Within HSE06, C on the O site near the a-SiO2/a-InGaZnO4 heterointerface (interface model 2) (distance from interface 1 into the amorphous InGaZnO4: 6.6 Å) (remark: one site in one model; a metastable level; the glass itself may hold the carrier; this method missed its lab check) is found to have a thermodynamic charge-state transition energy (-1/-2) measured from the valence band top of amorphous InGaZnO4 of 2.15 eV.

O vacancy in the vicinity of the a-InGaZnO4/a-Al2O3 interface (distance from interface 2 into the amorphous InGaZnO4: 0.7 Å) was studied in HISS (remark: one site in one model; one charge is only metastable; a lower structure may be missing; the same calculation in HSE06 missed its lab check), where its thermodynamic charge-state transition energy (+2/+1) measured from the valence band top of amorphous InGaZnO4 equals 4.85 eV.